First-principles data

MS1 run on LuN2Y (P-3m1, #164), at 16 GPa finished: strong optical absorption onset E_onset at 10 μm⁻¹ = 0.965 eV, reflectance (589 nm) = 26.65 %, index of refraction at 589 nm = 2.828, index of refraction at 193 nm = 2.443, imaginary refractive index (193 nm) = 0.968